Calculated properties

DFT (r2SCAN) gives the (10-10) surface of BaIrRh2In4 in R-3m (6.5 Å film) a surface formation energy of 1.18 J m⁻².
DFT (PBEsol) gives a neutral Zn antisite on the S site in ordered Cd₀.₇₅Zn₀.₂₅S₀.₂₅Te₀.₇₅ in Amm2 (32-atom cell, chemical potentials of the pure elements) a formation energy of 3.10 eV.
DFT (PBEsol) gives the (110) surface of HfZr2Ag in P4/mmm (4.4 Å film) a surface formation energy of 1.69 J m⁻².
PET-OMAD-S (machine-learned potential) predicts that the neutral H interstitial in Cu₂Ni₃Ge₂ in R3̄m (28-atom cell, chemical potentials of the pure elements) has a formation energy of 0.40 eV.
r2SCAN+SOC gives Nb₂Ru₃Al(1 1 0) in P4/mmm (8.7 Å thin film) a workfunction of 4.48 eV.
r2SCANh predicts that a neutral vacant Al site (site 2 of 4) in Ga₂Al₄AsSb₅ in P3m1 (simulation box of 36 atoms) (remark: doubtful: a hybrid seldom loses a moment, so this one has probably kept a false state from its start) has a total magnetic moment per cell of 0.000 Bohr magnetons and a maximum local spin moment of 0.001 Bohr magnetons.
PET-OMat-S (machine-learned potential) predicts that BaCoO₃(1 0 0) in Cmcm (11.4 Å thin film) has a surface formation energy of 0.52 J m⁻².
DFT (r2SCAN) gives Si on the Al site in RuCu₃Al₄ in P4/mmm (substituted fraction x = 1/16) a density of states within about 0.4 eV of the Fermi energy of 0.314 states/eV per atom.
hybrid DFT (HSE06) predicts that Heusler HfCu₂Al has a density of states within about 0.4 eV of the Fermi energy of 0.250 states/eV per atom.
WC predicts that Mg₃WRh₄(1 0 0) in I4/mmm (8.7 Å thin film) has a density of states within about 0.2 eV of the Fermi energy of 0.503 states/eV per atom.
N12 predicts that PtAg₂Cu₄(112̄0) in R3m (4.1 Å thin film) has a density of states within about 0.2 eV of the Fermi energy of 0.528 states/eV per atom.
SOGGA predicts that Mo substituting for W (site 1 of 2) in TaW4N5 in Cm (1 in 12) has a density of states within about 0.4 eV of the Fermi energy of 0.445 states/eV per atom.
DFT (r2SCAN) gives the (100) surface of TiWO3 in C2/m (15.6 Å film) a surface formation energy of 1.33 J m⁻².
DFT (r2SCAN) predicts that Zn on the Ga site (4-fold site) in Ba₂CuGa₃Ge₄ in C222 (substituted fraction x = 1/9) has a density of states within about 0.4 eV of the Fermi energy of 0.264 states/eV per atom.
DFT (r2SCAN) gives Mo substituting for V (site 3 of 3) in HfV3In2C2 in P3m1 (1 in 12) a cell parameter a of 3.100 Å, a c of 13.85 Å, a mean distance between the dopant and its 3 nearest neighbours of 2.121 Å and a ΔV/V (per-atom volumes) of 0.706 %.
PET-OMat-S (machine-learned potential) predicts that Ge on the Sn site (site 1 of 3) in ordered Sn₁.₅Si₅.₅C in P3m1 (substituted fraction x = 1/9) has an energy of substitution of -0.86 eV.
DFT (r2SCAN) predicts that Ni on the Ga site (site 2 of 6) in ordered Ga₀.₇₅Al₀.₂₅P₀.₇₅Sb₀.₂₅ in P3m1 (substituted fraction x = 1/18) has a maximum local spin moment of 0.578 Bohr magnetons.
DFT (r2SCAN) gives V₂MnBr₆ in C2/m (remark: not the ground state; doubtful: it includes the strain energy of another functional's geometry) a formation enthalpy of -1.39 eV per atom.
SOGGA predicts that Ba₂In(1 0 0) in Pnma (15.7 Å thin film) has a density of states within about 0.2 eV of the Fermi energy of 1.345 states/eV per atom.
DFT (r2SCAN) gives Si on the O site in zircon-type GdVO₄ (Si doping level: 12.5%) a total magnetic moment per cell of 16 Bohr magnetons and a maximum local spin moment of 6.928 Bohr magnetons.
AM05 predicts that Ag₄Te₁₁SI₄ in P1 (near pair) (remark: doubtful: it includes the strain energy of another functional's geometry) has a pair binding energy (negative = bound) of -0.166 eV.
DFT (r2SCAN) gives a neutral Ba antisite on the Zr site (site 2 of 3) in Ba₂Zr₆O₁₃ in C2/m (simulation box of 42 atoms) a density of states within about 0.4 eV of the Fermi energy of 0.114 states/eV per atom.
MS-PBEl gives KInSbH(112̄0) in R3m (13.6 Å thin film) a calculated E_g^dir of 1.431 eV.
MACE-MPA-0 (machine-learned potential) gives Ag substituting for Mg in Ca4MgAu in F-43m (1 in 4) an energy of substitution of -0.32 eV.